Calculated properties

With HSE06-D3(BJ)//r²SCAN+rVV10, we obtain for pentakis(dimethylamido)tantalum adsorbed on a-SiO₂ slab with 4.1 surface OH per nm² (1.45 nm² supercell) (remark: not checked against measurements; one patch of a glass that a learned potential made; the slab has a lower form) an adsorption energy for molecular (undissociated) adsorption, negative if favorable of -1.28 eV.
With HSE06-D3(BJ)//r²SCAN+rVV10, we obtain for H2O adsorbed on a full inhibitor layer of methanesulfonic acid (bound by MeSO3H + NH2* → CH3SO3* + NH3; 3.4 per nm²) on a-Si₃N₄ with 4.3 NH₂/nm² and 4.3 NH/nm² (1.16 nm² supercell) (remark: r2SCAN+rVV10 missed its lab check on layers' densities and losses; one patch of a glass that a learned potential made; the slab has a lower form) an adsorption energy for molecular (undissociated) adsorption, negative if favorable of -0.57 eV.